Computed values

## SrCa3Zn2 (space group P4/mmm), (110) surface, 10.5 Å film
HSE06 results
remark: doubtful: it includes the strain energy of another functional's geometry
surface energy: 0.50 J/m2

## TaNb₃Ti₂C₆ (110) surface (space group C2/m), film thickness 8.9 Å
MACE-MPA-0 (machine-learned potential) results
surface energy: 2.44 J/m2

## VNbO₄ (001) surface (space group P2/c), film thickness 7.5 Å
HSE06 results
surface energy: 1.37 J/m2

## UCu₂Ge₂ (100) surface (space group I4/mmm), film thickness 7.9 Å
PBEsol results
surface energy: 1.82 J/m2